Computed values

When Ba4ZrAs4 (P42/nmc) is calculated with r²SCAN+rVV10, the hole effective mass in the ab plane is 0.74 m_0 and the c-axis hole mass m_h,c is 1.1 m_0.

We ran r²SCAN+rVV10 on Ba₂ZnBi₂ (Cmc2₁) and found that its electron density-of-states effective mass is 0.087 m_0, its N_c at room temperature is 6.4e+17 cm^-3, its E_CB2 − E_CB1 is 0.79 eV, its hole effective mass m_h* is 0.24 m_0, its hole density-of-states effective mass is 0.32 m_0 and its 300 K effective density of valence-band states N_V is 4.6e+18 cm^-3.

When Y3InS (Cmcm) is calculated with r²SCAN+rVV10, the bulk modulus B_0 is 71 GPa.

When Au₅Ge (C2) is calculated with DFT (r2SCAN), the average QTAIM charge of Au is -0.10 e and the average QTAIM charge of Ge is 0.52 e.

When CsTl₂U₃S₈ (Cm) is calculated with r²SCAN+rVV10, the volume per atom is 32.2 Å³ per atom.

We ran DFT (r2SCAN) on LuNi4Au (F-43m) and found that its partial DOS of Lu 5d states at E_F per eV and Lu atom is 0.48, its partial DOS of Lu 4f states at E_F per eV and Lu atom is 0.007, its partial DOS of Ni 3d states at E_F per eV and Ni atom is 1.00 and its partial DOS of Au 5d states at E_F per eV and Au atom is 0.093.

We ran DFT (r2SCAN) on TiNb₃Ga₂C₂ (P3m1) and found that its electric field gradient V_zz at Ti is 1.68 ×10²¹ V/m², its η_Q(Ti) is 0.00, its absolute value of eQV_zz/h at the titanium nucleus is 10.0 MHz and its highest-frequency Ti NQR line is 2.15 MHz.

When SrNiSn4 (Cmcm) is calculated with DFT (r2SCAN), the per-atom electron population of the occupied Ni(3d) states is 9.0, the band center ε_3d − E_F of occupied Ni states is -2.08 eV, the per-atom electron population of the occupied Sn(5s) states is 1.6, the band center ε_5s − E_F of occupied Sn states is -7.19 eV, the per-atom electron population of the occupied Sn(5p) states is 2.8 and the band center ε_5p − E_F of occupied Sn states is -3.17 eV.